With DFT-r2SCAN, we obtain for intermetallic CrFe$_{2}$ in I4/mmm a net spin moment of 1.30 μB/atom.

With r2SCAN+U, we obtain for Sr$_{3}$CuNb$_{2}$O$_{9}$ (strontium copper niobium oxide) in C2/m a net spin moment of 0.00 μB/atom.